{"formula": "YZnON", "sg": "No. 156", "xc": "DFT-r2SCAN", "ΔEf [eV atom⁻¹]": -1.91}
{"formula": "Fe21Ti9O40", "sg": "P1", "xc": "r2SCAN+U", "ΔEf [eV atom⁻¹]": -2.19}